Task: estimate the r²SCAN result for a neutral indium-site vacancy in In2Se5 (I4/m) (28 atoms/cell).
Answer: avg. 1NN radial relaxation around the defect (+ outward, − inward) 0.085 Å and largest atomic shift in the host crystal 0.302 Å

Q: What does r²SCAN give for a neutral cadmium-site vacancy (next to 2 S and 2 Se) in ordered Cd0.6Zn0.4S0.6Se0.4 (Imm2) (30 atoms/cell)?
A: The avg. 1NN radial relaxation around the defect (+ outward, − inward) is -0.409 Å and the largest atomic shift in the host crystal is 0.826 Å.

Q: What does r²SCAN give for neutral silver on the silicon site in La2AgSi2 (P4/mbm) (30 atoms/cell)?
A: The avg. 1NN radial relaxation around the defect (+ outward, − inward) is 0.089 Å and the largest atomic shift in the host crystal is 0.136 Å.

Task: estimate the r²SCAN result for a neutral Ru vacancy in V6RuPd (Pm-3) (32-atom cell).
Answer: avg. 1NN radial relaxation around the defect (+ outward, − inward) -0.001 Å and largest atomic shift in the host crystal 0.011 Å

Task: estimate the r²SCAN+D3(BJ) result for neutral vanadium on the zirconium site (4-fold site) in Zr2VS4Te2 (Cm) (27 atoms/cell).
Answer: avg. 1NN radial relaxation around the defect (+ outward, − inward) -0.127 Å and largest atomic shift in the host crystal 0.234 Å

Task: estimate the r²SCAN result for neutral zinc on the calcium site in BaCaZnSb2 (Cmc2_1) (30 atoms/cell).
Answer: avg. 1NN radial relaxation around the defect (+ outward, − inward) -0.044 Å and largest atomic shift in the host crystal 0.308 Å

Q: What does r²SCAN give for a neutral Zn vacancy (site 2 of 2) in Pt12AgZn3 (P4/mmm) (32-atom cell)?
A: The avg. 1NN radial relaxation around the defect (+ outward, − inward) is -0.028 Å and the largest atomic shift in the host crystal is 0.048 Å.

Q: What does r²SCAN give for neutral arsenic on the phosphorus site (site 4 of 6) in ordered In0.5Ga0.5P0.75As0.25 (P3m1) (48 atoms/cell)?
A: The avg. 1NN radial relaxation around the defect (+ outward, − inward) is 0.062 Å and the largest atomic shift in the host crystal is 0.063 Å.

Q: What does r²SCAN give for a neutral hafnium-site vacancy in ScHfPtPd (F-43m) (32 atoms/cell)?
A: The avg. 1NN radial relaxation around the defect (+ outward, − inward) is 0.282 Å and the largest atomic shift in the host crystal is 0.286 Å.

Task: estimate the r²SCAN result for a neutral Cu vacancy (next to 3 Al and 9 Cu) in Ag3Cu2Al3 (P3m1) (32-atom cell).
Answer: avg. 1NN radial relaxation around the defect (+ outward, − inward) -0.050 Å and largest atomic shift in the host crystal 0.128 Å

Task: estimate the r²SCAN result for neutral indium on the arsenic site (site 1 of 2) in In4NAs3 (Amm2) (32 atoms/cell).
Answer: avg. 1NN radial relaxation around the defect (+ outward, − inward) 0.179 Å and largest atomic shift in the host crystal 0.309 Å

Q: What does r²SCAN give for neutral platinum on the palladium site in Y3PtPd2Sn3 (P31m) (27 atoms/cell)?
A: The avg. 1NN radial relaxation around the defect (+ outward, − inward) is -0.009 Å and the largest atomic shift in the host crystal is 0.024 Å.

Q: What does r²SCAN give for neutral copper on the aluminum site (site 3 of 3) in La2AgCu3Al4 (P-4m2) (30 atoms/cell)?
A: The avg. 1NN radial relaxation around the defect (+ outward, − inward) is -0.014 Å and the largest atomic shift in the host crystal is 0.084 Å.

Q: What does r²SCAN give for a neutral niobium-site vacancy (site 1 of 3) in Nb5W2 (I4/mmm) (35 atoms/cell)?
A: The avg. 1NN radial relaxation around the defect (+ outward, − inward) is -0.085 Å and the largest atomic shift in the host crystal is 0.088 Å.

Task: estimate the r²SCAN result for a neutral gallium-site vacancy in YRu2Ga2B (P4/mmm) (24 atoms/cell).
Answer: avg. 1NN radial relaxation around the defect (+ outward, − inward) 0.033 Å and largest atomic shift in the host crystal 0.076 Å

Task: estimate the GGA-PBEsol result for a neutral Ge vacancy in Co3Ga2Ge (Cmmm) (24-atom cell).
Answer: avg. 1NN radial relaxation around the defect (+ outward, − inward) 0.102 Å and largest atomic shift in the host crystal 0.153 Å